First-principles data

Ca3EuBi2Sb4 in Cm by hybrid DFT (HSE06) (remark: doubtful: it includes the strain energy of another functional's geometry) => energy of mixing from Ca2BiSb2 and Eu2BiSb2 in the Immm structure -0.719 meV/atom